In3Ga5Sb8 (P3m1), neutral In vacancy (site 3 of 3), 48-atom cell, from the pure elements by PET-OMat-S (machine-learned potential) → formation energy 1.7 eV